Simulation summary

Within PBE, the (1 1 0) facet of Hf-V-Rh compound Hf₂VRh [P4/mmm] (thickness t = 9.1 Å) is found to have a calculated band gap of 0.00 eV. Within LDA, a sheet of Hf2TiSnS8 [Cm] (2 layers) is found to have a calculated band gap of 0.37 eV.